With PW91, we obtain for Cu-site Zn in delafossite LaCuO<sub>2</sub> (with 25% zinc) (remark: doubtful: a missing or small moment may come from starting with too little spin, or none) a total spin magnetic moment of the cell of 0.000 Bohr magnetons and a maximum spin magnetic moment on a single atom of 0.000 Bohr magnetons.
With DFT-LDA, we obtain for V substituting for Sn in SnPtS3Se (Pm) (1 in 4) (remark: doubtful: it includes the strain energy of another functional's geometry) a substitution energy of -0.4 eV.
Calculations on Tl substituting for Pb (site 3 of 3) in MgPb3O4 (P4mm) (1 in 12) with LAK (remark: doubtful: it includes the strain energy of another functional's geometry) yield a substitution energy of 1.9 eV.
With DFT (PBE), we obtain for a (11-20) surface slab of calcium magnesium silicide (CaMgSi) (slab thickness of about 9 Å, indexed in the ordered cell, Mg atoms nearest the surface replaced with Cd) a density of electronic states g(E) within roughly 0.2 eV on either side of the Fermi level of 0.599 states/eV per atom.